Calculated properties

CuAlF6 [No. 148] by HSE06 => largest local spin magnetic moment μ_spin 1.275 Bohr magnetons
RbLiRhF6 [No. 149] by HSE06 (remark: doubtful: the run may have ended in a false, metastable or unconverged electronic or spin state) => largest local spin magnetic moment μ_spin 0.592 Bohr magnetons